formula  space group  system  theory  result
CaScAs (calcium scandium arsenide)  P4/nmm  -  HSE06  elastic modulus C33 118.7 GPa; elastic modulus C44 42.66 GPa; Poisson's ratio (Voigt–Reuss–Hill average) 0.198; longitudinal wave velocity of the polycrystalline aggregate 5.606 km/s; polycrystalline transverse sound velocity 3.439 km/s; θD^el 394.8 K
Sr2Ni2Ru2Si3Ge  C2  under biaxial strain of -0.75% in the (001) plane  PBEsol  lowest q = 0 optical phonon frequency ν_opt (minus sign if imaginary) 113.3 cm-1